Benchmark for Ag2HgSnS4 (Pmn21)

### Band gap
| source | value | notes |
|---|---|---|
| DFT-PBE | 0.00 eV | calculated |
| r2SCAN+rVV10 | 0.35 eV | calculated |
| B1WC | 0.98 eV | calculated |
| HSE06+D3 | 1.12 eV | calculated |
| MS-PBEl | 0.26 eV | calculated |
| DFT-HSE06 | 1.03 eV | calculated |
| G0W0 with spin-orbit coupling | 0.94 eV | calculated |
| DFT-r2SCAN | 0.36 eV | calculated |
| SCAN | 0.26 eV | calculated |
| DFT (LDA) | 0.00 eV | calculated |
| DFT-PBEsol | 0.00 eV | calculated |
| expt. | 1.32 eV | wurtzite-stannite |